LuScCl4Br2 in C2; SCAN (remark: doubtful: it includes the strain energy of another functional's geometry); ΔH_mix relative to ScCl₂Br (C2/m) and LuCl₂Br (C2/m): 1.108 meV atom⁻¹